Calculated properties

calcium hafnate (CaHfO3) in R-3 / r²SCAN / bulk modulus divided by modulus of rigidity 2.17 / longitudinal sound velocity 5.91 km s⁻¹ / speed of sound (transverse waves) 3.16 km s⁻¹ / mean sound speed 3.53 km s⁻¹ / Debye temperature TD 441 K / minimal lattice thermal conductivity (k_min) 1.2 W/m·K
Ag2CdSiTe3S in Cm / r2SCAN+rVV10 / bulk modulus divided by modulus of rigidity 3.29 / longitudinal sound velocity 3.43 km s⁻¹ / speed of sound (transverse waves) 1.59 km s⁻¹ / mean sound speed 1.80 km s⁻¹ / Debye temperature TD 175 K / minimal lattice thermal conductivity (k_min) 0.40 W/m·K
B6Sb in R-3m / r²SCAN / bulk modulus divided by modulus of rigidity 1.15 / longitudinal sound velocity 9.20 km s⁻¹ / speed of sound (transverse waves) 5.84 km s⁻¹ / mean sound speed 6.42 km s⁻¹ / Debye temperature TD 878 K / minimal lattice thermal conductivity (k_min) 2.4 W/m·K
La2Rh3Ir2B4 in Fmmm / r²SCAN (remark: metallic, and in good metals electrons carry most of the heat) / bulk modulus divided by modulus of rigidity 1.96 / longitudinal sound velocity 5.56 km s⁻¹ / speed of sound (transverse waves) 3.07 km s⁻¹ / mean sound speed 3.42 km s⁻¹ / Debye temperature TD 418 K / minimal lattice thermal conductivity (k_min) 1.1 W/m·K
Ca3In2Ge4 in C2/m / r²SCAN (remark: metallic, and in good metals electrons carry most of the heat) / bulk modulus divided by modulus of rigidity 2.07 / longitudinal sound velocity 4.14 km s⁻¹ / speed of sound (transverse waves) 2.24 km s⁻¹ / mean sound speed 2.50 km s⁻¹ / Debye temperature TD 257 K / minimal lattice thermal conductivity (k_min) 0.57 W/m·K
Mn2CoZnN in P4/mmm / r²SCAN (remark: metallic, and in good metals electrons carry most of the heat) / bulk modulus divided by modulus of rigidity 1.83 / longitudinal sound velocity 6.28 km s⁻¹ / speed of sound (transverse waves) 3.53 km s⁻¹ / mean sound speed 3.93 km s⁻¹ / Debye temperature TD 516 K / minimal lattice thermal conductivity (k_min) 1.4 W/m·K
Ca2SnSe4 in Pnma / r2SCAN+rVV10 / bulk modulus divided by modulus of rigidity 2.50 / longitudinal sound velocity 3.76 km s⁻¹ / speed of sound (transverse waves) 1.92 km s⁻¹ / mean sound speed 2.15 km s⁻¹ / Debye temperature TD 206 K / minimal lattice thermal conductivity (k_min) 0.44 W/m·K
Ca3Au3In in Pnma / r²SCAN (remark: metallic, and in good metals electrons carry most of the heat) / bulk modulus divided by modulus of rigidity 2.68 / longitudinal sound velocity 3.27 km s⁻¹ / speed of sound (transverse waves) 1.63 km s⁻¹ / mean sound speed 1.83 km s⁻¹ / Debye temperature TD 188 K / minimal lattice thermal conductivity (k_min) 0.43 W/m·K
LaMg3P3 in R-3 / r²SCAN / bulk modulus divided by modulus of rigidity 1.55 / longitudinal sound velocity 6.21 km s⁻¹ / speed of sound (transverse waves) 3.66 km s⁻¹ / mean sound speed 4.05 km s⁻¹ / Debye temperature TD 419 K / minimal lattice thermal conductivity (k_min) 0.91 W/m·K
Cu2HgSnS4 in I-42m / r²SCAN / bulk modulus divided by modulus of rigidity 2.89 / longitudinal sound velocity 4.31 km s⁻¹ / speed of sound (transverse waves) 2.10 km s⁻¹ / mean sound speed 2.36 km s⁻¹ / Debye temperature TD 253 K / minimal lattice thermal conductivity (k_min) 0.62 W/m·K
ScZr4S8 in R-3m / r²SCAN (remark: metallic, and in good metals electrons carry most of the heat) / bulk modulus divided by modulus of rigidity 1.47 / longitudinal sound velocity 5.62 km s⁻¹ / speed of sound (transverse waves) 3.35 km s⁻¹ / mean sound speed 3.71 km s⁻¹ / Debye temperature TD 398 K / minimal lattice thermal conductivity (k_min) 0.89 W/m·K
zinc hexafluorostannate (ZnSnF6) in Fm-3m / r²SCAN / bulk modulus divided by modulus of rigidity 2.64 / longitudinal sound velocity 5.92 km s⁻¹ / speed of sound (transverse waves) 2.97 km s⁻¹ / mean sound speed 3.33 km s⁻¹ / Debye temperature TD 396 K / minimal lattice thermal conductivity (k_min) 1.1 W/m·K
Tl4SnTe3 in I4/mcm / r2SCAN+rVV10 / bulk modulus divided by modulus of rigidity 1.85 / longitudinal sound velocity 2.59 km s⁻¹ / speed of sound (transverse waves) 1.45 km s⁻¹ / mean sound speed 1.62 km s⁻¹ / Debye temperature TD 152 K / minimal lattice thermal conductivity (k_min) 0.31 W/m·K [experimental value: Debye temperature = 118 K (polycrystal)]
Y6Ge2SiTe3 in C2/m / r2SCAN+rVV10 (remark: metallic, and in good metals electrons carry most of the heat) / bulk modulus divided by modulus of rigidity 1.52 / longitudinal sound velocity 4.74 km s⁻¹ / speed of sound (transverse waves) 2.80 km s⁻¹ / mean sound speed 3.11 km s⁻¹ / Debye temperature TD 307 K / minimal lattice thermal conductivity (k_min) 0.63 W/m·K
Y2ZnIn2 in C2/m / r²SCAN (remark: metallic, and in good metals electrons carry most of the heat) / bulk modulus divided by modulus of rigidity 1.62 / longitudinal sound velocity 4.41 km s⁻¹ / speed of sound (transverse waves) 2.57 km s⁻¹ / mean sound speed 2.85 km s⁻¹ / Debye temperature TD 291 K / minimal lattice thermal conductivity (k_min) 0.63 W/m·K
L12 YTl3 / r²SCAN (remark: metallic, and in good metals electrons carry most of the heat) / bulk modulus divided by modulus of rigidity 3.18 / longitudinal sound velocity 2.65 km s⁻¹ / speed of sound (transverse waves) 1.25 km s⁻¹ / mean sound speed 1.40 km s⁻¹ / Debye temperature TD 140 K / minimal lattice thermal conductivity (k_min) 0.32 W/m·K